Computed values

optB88-vdW//rev-vdW-DF2 run on O3(ad) → O2(ad) + O(ad) on Cp/Rh(111) (Cp precoverage 1.3 × 10¹⁴ cm⁻²), slab cell with a surface area of 1.57 nm² (remark: the same calculation in rev-vdW-DF2 missed its lab check on clean surfaces' barriers; no saddle, as the path falls straight to the products; a reactant or product has no intact minimum) finished: energy of the highest point on the proposed reaction path with respect to the isolated adsorbed products = 2.23 eV, apparent activation energy along the proposed path, relative to the reactant in the gas phase = -3.25 eV